- rhombohedral Ba4HfRu3O12 (space group #166): r2SCAN and PBEsol+U vibrational frequency with the highest IR intensity 510 cm^-1, infrared intensity I_IR of the strongest IR-active phonon 15367 km/mol, total infrared intensity 44981 km/mol
- Sr2Ca(BO3)2 (space group C2/m): r2SCAN vibrational frequency with the highest IR intensity 1259 cm^-1, infrared intensity I_IR of the strongest IR-active phonon 2517 km/mol, total infrared intensity 7776 km/mol, max. polar LO freq. 1377 cm^-1
- trigonal ZnMnSnF6 (space group #163): r2SCAN+U and HSE06 vibrational frequency with the highest IR intensity 310 cm^-1, infrared intensity I_IR of the strongest IR-active phonon 833 km/mol, total infrared intensity 2960 km/mol, max. polar LO freq. 451 cm^-1
- corundum-type rhodium sesquioxide: r2SCAN vibrational frequency with the highest IR intensity 541 cm^-1, infrared intensity I_IR of the strongest IR-active phonon 731 km/mol, total infrared intensity 1799 km/mol, max. polar LO freq. 642 cm^-1
- 6H-ZnS (space group P63mc): r2SCAN vibrational frequency with the highest IR intensity 274 cm^-1, infrared intensity I_IR of the strongest IR-active phonon 350 km/mol, total infrared intensity 534 km/mol, max. polar LO freq. 342 cm^-1; vs experiment: ZnS (phase not stated): zone-centre LO phonon 367 cm⁻¹ (infrared reflection band edges)
- orthorhombic BaEr2NiO5 (space group #71): r2SCAN+U and HSE06 vibrational frequency with the highest IR intensity 317 cm^-1, infrared intensity I_IR of the strongest IR-active phonon 1635 km/mol, total infrared intensity 6237 km/mol, max. polar LO freq. 827 cm^-1
- hexagonal Cs3V2Cl9 (space group #194): r2SCAN+U+rVV10 and HSE06 vibrational frequency with the highest IR intensity 341 cm^-1, infrared intensity I_IR of the strongest IR-active phonon 1078 km/mol, total infrared intensity 2036 km/mol, max. polar LO freq. 374 cm^-1
- orthorhombic Fe2OF3 (space group #38): r2SCAN+U and HSE06 vibrational frequency with the highest IR intensity 491 cm^-1, infrared intensity I_IR of the strongest IR-active phonon 879 km/mol, total infrared intensity 2919 km/mol, max. polar LO freq. 708 cm^-1
- Na2CuP2O7 (space group C2/c): r2SCAN and HSE06 vibrational frequency with the highest IR intensity 1029 cm^-1, infrared intensity I_IR of the strongest IR-active phonon 1635 km/mol, total infrared intensity 6080 km/mol, max. polar LO freq. 1236 cm^-1
- sodalite-type Mg4P6N12S: r2SCAN vibrational frequency with the highest IR intensity 1035 cm^-1, infrared intensity I_IR of the strongest IR-active phonon 14046 km/mol, total infrared intensity 28044 km/mol, max. polar LO freq. 1175 cm^-1
- rhombohedral Mg2ZrSnO6 (space group #146): r2SCAN vibrational frequency with the highest IR intensity 416 cm^-1, infrared intensity I_IR of the strongest IR-active phonon 1709 km/mol, total infrared intensity 8744 km/mol, max. polar LO freq. 745 cm^-1
- tetragonal Ba2CaCu2ZnO6 (space group #123): r2SCAN and HSE06 vibrational frequency with the highest IR intensity 574 cm^-1, infrared intensity I_IR of the strongest IR-active phonon 2269 km/mol, total infrared intensity 6558 km/mol, max. polar LO freq. 816 cm^-1
- Ba6Mg7H26 (space group Immm): r2SCAN vibrational frequency with the highest IR intensity 690 cm^-1, infrared intensity I_IR of the strongest IR-active phonon 13041 km/mol, total infrared intensity 83853 km/mol, max. polar LO freq. 1380 cm^-1
- trigonal MgZnSe2 (space group #156): r2SCAN+rVV10 and r2SCAN vibrational frequency with the highest IR intensity 299 cm^-1, infrared intensity I_IR of the strongest IR-active phonon 344 km/mol, total infrared intensity 921 km/mol, max. polar LO freq. 337 cm^-1
- cubic In7GaP8 (space group #216): r2SCAN+rVV10 and r2SCAN vibrational frequency with the highest IR intensity 305 cm^-1, infrared intensity I_IR of the strongest IR-active phonon 5655 km/mol, total infrared intensity 6210 km/mol, max. polar LO freq. 350 cm^-1
- ZrAuIn (space group F-43m): r2SCAN vibrational frequency with the highest IR intensity 175 cm^-1, infrared intensity I_IR of the strongest IR-active phonon 297 km/mol, total infrared intensity 345 km/mol, max. polar LO freq. 185 cm^-1
- trigonal YCrSeO6 (space group #163): r2SCAN+U and HSE06 vibrational frequency with the highest IR intensity 489 cm^-1, infrared intensity I_IR of the strongest IR-active phonon 2949 km/mol, total infrared intensity 7028 km/mol, max. polar LO freq. 759 cm^-1
- MnSbSe2Br (space group Pnma): r2SCAN+rVV10 and PBEsol+U vibrational frequency with the highest IR intensity 133 cm^-1, infrared intensity I_IR of the strongest IR-active phonon 394 km/mol, total infrared intensity 1572 km/mol, max. polar LO freq. 231 cm^-1
- cubic MnCr2Se4 (space group #227): r2SCAN and HSE06 vibrational frequency with the highest IR intensity 258 cm^-1, infrared intensity I_IR of the strongest IR-active phonon 864 km/mol, total infrared intensity 1073 km/mol, max. polar LO freq. 288 cm^-1
- rhombohedral Zn3ScAlO6 (space group #160): r2SCAN vibrational frequency with the highest IR intensity 316 cm^-1, infrared intensity I_IR of the strongest IR-active phonon 2437 km/mol, total infrared intensity 7607 km/mol, max. polar LO freq. 736 cm^-1
- rhombohedral MgB9N (space group #166): r2SCAN vibrational frequency with the highest IR intensity 1084 cm^-1, infrared intensity I_IR of the strongest IR-active phonon 1512 km/mol, total infrared intensity 3047 km/mol, max. polar LO freq. 1154 cm^-1
- orthorhombic BT4 (space group #59): r2SCAN vibrational frequency with the highest IR intensity 442 cm^-1, infrared intensity I_IR of the strongest IR-active phonon 4806 km/mol, total infrared intensity 26042 km/mol, max. polar LO freq. 948 cm^-1
- fluorite neptunium(IV) oxide: r2SCAN and HSE06 vibrational frequency with the highest IR intensity 299 cm^-1, infrared intensity I_IR of the strongest IR-active phonon 3053 km/mol, total infrared intensity 3053 km/mol, max. polar LO freq. 584 cm^-1; vs experiment: zone-centre LO phonon 568 cm⁻¹ (1LO Raman band, Raman spectroscopy)
- monoclinic LaBi3Ti3O12 (space group #7): r2SCAN vibrational frequency with the highest IR intensity 245 cm^-1, infrared intensity I_IR of the strongest IR-active phonon 2674 km/mol, total infrared intensity 30227 km/mol, max. polar LO freq. 859 cm^-1